| crystal | space group | system | functional | remark | static relative permittivity |
|---|---|---|---|---|---|
| monoclinic Bi2ZrSrO8 | C2/m, No. 12 | - | r2SCAN meta-GGA | doubtful | 26.7 |
| anticotunnite dilithium sulfide | - | -1.5% (100) biaxial strain, out-of-plane dimension fixed | r2SCAN meta-GGA | - | 13.0 |
| orthorhombic Ag2SiS3 | Cmc2_1, No. 36 | - | DFT (PBEsol) | - | 10.0 |
| Na2CdSnSeS3 | P1 | - | r2SCAN meta-GGA | - | 7.5 |